tetragonal Zn₅Te₄Se in I4̄, tetragonal
functional: r2SCAN+rVV10
mass density: 5.66 g/cc
decomposition energy ΔEd (compound minus competing phases): 9 meV per atom
cohesive energy: 2.70 eV per atom